First-principles data

According to PET-OMAD-S (machine-learned potential), PtAl4 (I4/m) has a ΔEf of -0.38 eV per atom.
At the DFT (PBE) level, Na2Ga3 (I4/mmm) (remark: doubtful: it includes the strain energy of another functional's geometry) shows a ΔEf of -0.07 eV per atom.
According to DFT-LDA, HfZrTi₂Si₈ (Cm) (remark: doubtful: it includes the strain energy of another functional's geometry) has a ΔEf of -0.67 eV per atom.
According to PET-MAD-S 1.6+D3(BJ) (machine-learned potential), OsRuAl4 (C2/m) has a ΔEf of -0.69 eV per atom.
At the DFT (PBE) level, orthorhombic nickel germanide (Pnma) (remark: doubtful: it includes the strain energy of another functional's geometry) shows a ΔEf of -0.30 eV per atom.
At the DFT-LDA level, CeIr₃ (R3̄m) shows a ΔEf of -0.54 eV per atom.
According to DFT (PBEsol), Mg₂In₃GaO₈ (R3̄m) (remark: doubtful: it includes the strain energy of another functional's geometry) has a ΔEf of -2.02 eV per atom.
According to r2SCAN meta-GGA, SrMgC₂O₆ (Pmc2₁) has a ΔEf of -2.28 eV per atom.
At the DFT (PBEsol) level, ZrBeSi (P6₃/mmc) shows a ΔEf of -0.80 eV per atom.
At the DFT-LDA level, a nanosheet of GeSb₂Se₄ (R3m) (1-layer) (remark: doubtful: it includes the strain energy of another functional's geometry) shows a ΔEf of -0.17 eV per atom.
According to PET-OMAD-S (machine-learned potential), MgCu₃ (R3̄m) has a ΔEf of 0.12 eV per atom.
According to DFT (PBEsol), HfZr₂N₃ (I4/mmm) has a ΔEf of -1.98 eV per atom.
At the MACE-MPA-0 (machine-learned potential) level, La10Sn6ICl (P-31m) shows a ΔEf of -0.99 eV per atom.
At the PW91 level, FeB-type hafnium monosilicide (Pnma) (remark: doubtful: it includes the strain energy of another functional's geometry) shows a ΔEf of -0.79 eV per atom. Experimentally, it has a formation enthalpy of -142 kJ/mol (298 K).
At the r2SCAN meta-GGA level, BaFe₂Se₃ (Pnma) (remark: not the ground state; doubtful: it includes the strain energy of another functional's geometry) shows a ΔEf of -0.98 eV per atom.
According to DFT-LDA, InAl₃O₆ (R3) (remark: doubtful: it includes the strain energy of another functional's geometry) has a ΔEf of -3.02 eV per atom.
According to DFT (PBE), V₂N (divanadium nitride) (I4₁/amd) (remark: doubtful: it includes the strain energy of another functional's geometry) has a ΔEf of -0.85 eV per atom. Measurements on V2N (P-31m) find a formation enthalpy of -264.5 kJ/mol (298 K).
According to MACE-MPA-0 (machine-learned potential), GaAl₂InO₆ (Cm) has a ΔEf of -2.41 eV per atom.
According to r2SCAN meta-GGA, Sc3AlIn2N6 (Cm) has a ΔEf of -1.25 eV per atom.
At the DFT (PBE) level, HfTiS₄ (P2₁2₁2) shows a ΔEf of -1.31 eV per atom.
According to rev-vdW-DF2, Ti₃AlN₄ (P3m1) (remark: doubtful: it includes the strain energy of another functional's geometry) has a ΔEf of -1.50 eV per atom.
According to DFT-LDA, MgCdCl₄ (P2/c) (remark: doubtful: it includes the strain energy of another functional's geometry) has a ΔEf of -1.65 eV per atom.
According to vdW-DF-cx, Mo₃SeS₅ (Cm) (remark: doubtful: it includes the strain energy of another functional's geometry) has a ΔEf of -0.99 eV per atom.
According to DFT (PBEsol), CsAsO₂ (cesium metaarsenite) (Pbcm) has a ΔEf of -1.51 eV per atom.